DFT results

Formula & Symmetry & Case & Functional & Remark & Result & expt. \\
\hline
tetragonal SnHfPb2O6 & P4/mmm, no. 123 & cell parameters taken from Pb2TiSnO6 & DFT-PBE & - & average nearest-neighbour interatomic distance 2.186 Å; avg. NN distance at the Hf site (6 neighbors) 2.029 Å & - \\
orthorhombic MgSiAs2O8 & Amm2, no. 38 & ε = +2% along [010], all other strain components zero & DFT-r2SCAN & - & average electron effective mass 0.41 m₀ & - \\
Al4P3As & R3m & - & PET-OMAD-S+D3(BJ) (machine-learned potential) & - & atomic volume 20.5 Å³/atom & - \\
AsSbS3 & - & 2D sheet & rSCAN & doubtful & electron affinity (EA) 4.98 eV & - \\
rhombohedral V3ZrN4 & R-3m, no. 166 & at p = 2 GPa & PET-OMAD-S (machine-learned potential) & - & atomic volume 9.2 Å³/atom & - \\
trigonal lanthanum yttriate (LaYO3) & P-3m1, no. 164 & -0.8% (0001) biaxial strain & DFT (LDA) & - & atomic volume 14.1 Å³/atom & - \\
monoclinic Ga2In2SiO8 & C2/m, no. 12 & - & MACE-MPA-0 (machine-learned potential) & - & G_VRH 59.67 GPa; E_Hill 157.2 GPa; VRH Poisson's ratio 0.317; polycrystalline longitudinal elastic wave velocity v_l 6.432 km s⁻¹; shear sound speed (polycrystalline) 3.329 km s⁻¹; Debye temperature derived from elastic moduli 478.6 K & - \\
zinc orthosilicate phase II & - & +1.5% (001) biaxial strain & DFT-PBE & - & computed minimum direct band gap 2.670 eV & unstrained Zn2SiO4 (willemite, R-3): band gap = 5.4 eV \\